Computed values

| Compound | Symmetry | Case | Functional | Remark | Reciprocal of the direction-averaged inverse hole effective mass [m0] |
|---|---|---|---|---|---|
| Tl2SnCl6 (thallium hexachlorostannate) | Fm-3m, No. 225 | (110) in-plane biaxial strain of +1.6% | r²SCAN | doubtful | 1.611 |